Computed values

1. Co2PdSi2 (space group P4/mbm, tetragonal): DFT-PBEsol bulk modulus B 231 GPa